NaAl(AsO4)F in C2/c, at 300 K
functional: r2SCAN
50% thermal conductivity accumulation frequency at 100 nm grain size: 104 cm⁻¹
90% thermal conductivity accumulation frequency at 100 nm grain size: 380 cm⁻¹

Bi2EuO4Cl in P4/mmm, temp. 300 K
functional: r2SCAN
50% thermal conductivity accumulation frequency at 100 nm grain size: 74 cm⁻¹
90% thermal conductivity accumulation frequency at 100 nm grain size: 325 cm⁻¹

BaLa2Te5O14 in C2/c, temp. 300 K
functional: r2SCAN
50% thermal conductivity accumulation frequency at 100 nm grain size: 36 cm⁻¹
90% thermal conductivity accumulation frequency at 100 nm grain size: 245 cm⁻¹

strontium palladium platinum oxide (SrPdPt2O6) in Cmmm, temp. 300 K
functional: r2SCAN
50% thermal conductivity accumulation frequency at 100 nm grain size: 114 cm⁻¹
90% thermal conductivity accumulation frequency at 100 nm grain size: 247 cm⁻¹

Zn2SnTe4 in P-42m, at 300 K
functional: r²SCAN+rVV10
50% thermal conductivity accumulation frequency at 100 nm grain size: 40 cm⁻¹
90% thermal conductivity accumulation frequency at 100 nm grain size: 74 cm⁻¹

manganese gallium niobium oxide (MnGaNbO6) in P42nm, temp. 600 K
functional: r²SCAN+U
50% thermal conductivity accumulation frequency at 100 nm grain size: 107 cm⁻¹
90% thermal conductivity accumulation frequency at 100 nm grain size: 287 cm⁻¹

NiTa2O6 in P321, at 600 K
functional: r²SCAN+U
50% thermal conductivity accumulation frequency at 100 nm grain size: 64 cm⁻¹
90% thermal conductivity accumulation frequency at 100 nm grain size: 207 cm⁻¹

manganese indium chromium selenide (MnInCr4Se8) in F-43m, temp. 600 K
functional: r2SCAN
50% thermal conductivity accumulation frequency at 100 nm grain size: 49 cm⁻¹
90% thermal conductivity accumulation frequency at 100 nm grain size: 116 cm⁻¹